DFT results

When ZrTiO4 (space group No. 113) (+2% [001] uniaxial strain, lateral dimensions fixed) is calculated with TASK, the average electron effective mass is 4.34 m_e.
When Ga3AlO6 (space group No. 36) is calculated with DFT (PBEsol), the average electron effective mass is 0.27 m_e.
When C26H8Br2F14N2O4 (space group No. 2) is calculated with mBEEF (remark: doubtful), the average electron effective mass is 3.95 m_e.
We ran DFT (r2SCAN) on Na3LiGa4C4 (space group No. 187) (remark: doubtful: the gap is so narrow that the bands may be inverted) and found that its average electron effective mass is 0.37 m_e.
We ran DFT (PBEsol) on CsSrSb (space group P63/mmc) and found that its average electron effective mass is 0.34 m_e.
We ran DFT (r2SCAN) on Mg3Zn5S6Se2 (space group No. 156) (at the lattice parameters of Cd3Zn5S6Se2) and found that its average electron effective mass is 0.22 m_e.
We ran hybrid DFT (HSE06) on K2TeI6 (space group No. 87) and found that its average electron effective mass is 0.54 m_e.
We ran DFT (LDA) on C10H8P3O6V (space group No. 5) (remark: doubtful) and found that its average electron effective mass is 3.78 m_e.
We ran DFT (PBEsol) on BaLu2O4 (space group No. 227) and found that its average electron effective mass is 0.38 m_e.
When PbSnS2 (space group No. 38) is calculated with TASK, the average electron effective mass is 0.23 m_e.
We ran DFT (PBEsol) on K7In5Sb4O16 (space group No. 3) (remark: doubtful) and found that its average electron effective mass is 1.38 m_e.
When CaCdZnSe3 (space group No. 44) is calculated with HLE17, the average electron effective mass is 0.25 m_e.
We ran DFT (PBEsol) on orthorhombic MgSiN2 (space group Pna21) and found that its average electron effective mass is 0.35 m_e.
When K2HgGeSe4 (space group No. 121) is calculated with HLE16, the average electron effective mass is 0.69 m_e.
When TiSn3O8 (space group No. 71) (under biaxial strain of -1% in the (001) plane) is calculated with DFT (r2SCAN), the average electron effective mass is 1.26 m_e.
We ran PBEsol+D3(BJ) on CaIn2Se4 (space group P-42m) and found that its average electron effective mass is 0.17 m_e.
We ran rev-vdW-DF2 on As4SO7 (space group P-1) and found that its average electron effective mass is 1.53 m_e.
We ran MS2 on ScAg3As2O8 (space group C2/m) (+0.8% biaxial strain in the (100) plane) and found that its average electron effective mass is 0.37 m_e.
When C3H5I5NNb (space group No. 33) is calculated with DFT (LDA), the average electron effective mass is 2.32 m_e.
When CaTaNO2 (space group No. 99) is calculated with WC, the average electron effective mass is 0.53 m_e.
We ran rev-vdW-DF2 on Cu2MoTe4 (space group No. 121) (remark: doubtful: the gap is so narrow that the bands may be inverted) and found that its average electron effective mass is 0.59 m_e.
When CsRbNaAs (space group No. 186) (external pressure of 4 GPa) is calculated with TASK, the average electron effective mass is 0.30 m_e.
When PbCd3S4 (space group Pm) (+2.25% biaxial strain in the (001) plane, other dimensions held) is calculated with DFT (r2SCAN), the average electron effective mass is 0.30 m_e.
When ScNbO4 (space group No. 65) (uniaxial [100] strain of +0.8%) is calculated with DFT (r2SCAN), the average electron effective mass is 0.86 m_e.
When BaCaCdP2 (space group Cmc21) is calculated with DFT (PBEsol), the average electron effective mass is 0.35 m_e.
We ran TASK on KScSSe (space group No. 160) and found that its average electron effective mass is 0.80 m_e.
We ran rev-vdW-DF2 on C22H12N2O2S (space group No. 2) (remark: doubtful) and found that its average electron effective mass is 5.45 m_e.
We ran DFT (r2SCAN) on cubic CsPbF3 (space group Pm-3m) and found that its average electron effective mass is 0.43 m_e.
We ran hybrid DFT (HSE06) on Ba6Mo2N6O (space group R-3) and found that its average electron effective mass is 1.30 m_e.
When CH6BF4N3 (space group No. 160) (external pressure of 4 GPa) is calculated with r2SCAN+D3(BJ), the average electron effective mass is 2.09 m_e.
When MgGeIn2O5 (space group No. 156) is calculated with r2SCAN+rVV10, the average electron effective mass is 0.25 m_e.
When WSSe (space group No. 187) is calculated with GFN1-xTB (tight binding) (remark: doubtful: it relaxed to a cell whose proportions differ from the given one's by over 8%), the average electron effective mass is 0.58 m_e.